First-principles data

At the r2SCAN+rVV10 level, 4L GaSe (AbbA/CaaC/AbbA/BccB) (sites lettered from the bottom, anions in capitals) shows a distance between neighboring atomic planes at the interface of layers 1 and 2 from the bottom of 3.309 Å, a distance between neighboring atomic planes at the interface of layers 2 and 3 from the bottom of 3.304 Å and a distance between neighboring atomic planes at the interface of layers 3 and 4 from the bottom of 3.308 Å.